With r2SCAN, we obtain for AuNaTe (#62) a density of 6.54 g/cc, a decomposition energy (negative if stable) of 14 meV atom⁻¹ and a crystal binding energy relative to isolated atoms of 2.87 eV/atom.
With r2SCAN, we obtain for AgNaTe (#62) a density of 5.67 g/cc, a decomposition energy (negative if stable) of -39 meV atom⁻¹ and a crystal binding energy relative to isolated atoms of 2.73 eV/atom.
With r2SCAN, we obtain for NaPd (Pm-3m) a density of 6.07 g/cc, a decomposition energy (negative if stable) of 194 meV atom⁻¹, a crystal binding energy relative to isolated atoms of 2.53 eV/atom and a N(EF) of 0.23 per eV per atom.
With r2SCAN, we obtain for LiSbTeO6 (R3) a density of 5.92 g/cc, a decomposition energy (negative if stable) of 14 meV atom⁻¹ and a crystal binding energy relative to isolated atoms of 4.04 eV/atom.
With r2SCAN, we obtain for La₃CaSi₂I₄ (#6) a density of 5.06 g/cc, a decomposition energy (negative if stable) of 99 meV atom⁻¹, a crystal binding energy relative to isolated atoms of 4.16 eV/atom and a N(EF) of 0.29 per eV per atom.
Experimentally, LiAl (Fd-3m) has a density of 1.725 g/cm³ (δ, cubic). With r2SCAN, we obtain for beta-lithium aluminide a density of 1.77 g/cc, a decomposition energy (negative if stable) of -17 meV atom⁻¹, a crystal binding energy relative to isolated atoms of 2.78 eV/atom and a N(EF) of 0.16 per eV per atom.
Calculations on La3Ge (Cmcm) with r2SCAN yield a density of 6.20 g/cc and a crystal binding energy relative to isolated atoms of 4.46 eV/atom.
With r2SCAN, we obtain for CuPSe (#36) a density of 4.98 g/cc and a crystal binding energy relative to isolated atoms of 3.44 eV/atom.
When Al2O3 (R-3c) is measured, the density is 3.98 g/cm³ (sapphire, 293 K) and the cohesive energy is 3052 kJ/mol (α, 0 K, from formation enthalpies). Calculations on alpha-aluminium oxide with r2SCAN yield a density of 3.99 g/cc, a decomposition energy (negative if stable) of -314 meV atom⁻¹ and a crystal binding energy relative to isolated atoms of 6.45 eV/atom.
With r2SCAN, we obtain for YbZn (Cmcm) a density of 8.32 g/cc, a decomposition energy (negative if stable) of 61 meV atom⁻¹, a crystal binding energy relative to isolated atoms of 2.05 eV/atom and a N(EF) of 1.31 per eV per atom.
As measured, AlLa (Cmcm) has a density of 5.145 g/cm³ (X-ray density). Calculations on AlLa (#63) with PBE yield a density of 5.19 g/cc, a decomposition energy (negative if stable) of -17 meV atom⁻¹, a crystal binding energy relative to isolated atoms of 4.24 eV/atom and a N(EF) of 0.43 per eV per atom.
Experimentally, Zr2InN (P63/mmc) has a density of 7.53 g/cm³ (theoretical density from lattice parameters). With r²SCAN+rVV10, we obtain for Zr2InN (P63/mmc) a density of 7.46 g/cc, a decomposition energy (negative if stable) of -15 meV atom⁻¹, a crystal binding energy relative to isolated atoms of 6.12 eV/atom and a N(EF) of 0.40 per eV per atom.
Calculations on Bi₂LaO₄Cl (#123) with r²SCAN+rVV10 yield a density of 7.76 g/cc, a decomposition energy (negative if stable) of -57 meV atom⁻¹ and a crystal binding energy relative to isolated atoms of 5.00 eV/atom.
Calculations on AlTlO₂ (#62) with r2SCAN yield a density of 7.14 g/cc, a decomposition energy (negative if stable) of -10 meV atom⁻¹ and a crystal binding energy relative to isolated atoms of 5.17 eV/atom.
With r2SCAN, we obtain for Cd4B6O12S (I-43m) a density of 4.88 g/cc, a decomposition energy (negative if stable) of 27 meV atom⁻¹ and a crystal binding energy relative to isolated atoms of 5.52 eV/atom.
With r2SCAN, we obtain for BaP (#225) a density of 3.90 g/cc, a crystal binding energy relative to isolated atoms of 3.50 eV/atom and a N(EF) of 1.439 per eV per atom.